We ran MS2 on ordered Ba0.5Sr0.25Ca0.25NbO3 [No. 139] (remark: doubtful: it includes the strain energy of another functional's geometry) and found that its BaSrNb2O6–BaCaNb2O6 mixing energy (P4/mmm endmembers as reference) is 0.544 meV per atom.